Simulation summary

- RbK3Se2Br12 (space group P-4m2): PET-OMat-S (machine-learned potential) (remark: doubtful: the cell and its end members may not have kept one structure) energy of mixing from K2SeBr6 and Rb2SeBr6 in the Fm-3m structure 0.268 meV/atom
- KRbSeBr$_6$ (space group No. 119): PET-OMat-S (machine-learned potential) energy of mixing from K2SeBr6 and Rb2SeBr6 in the Fm-3m structure 0.616 meV/atom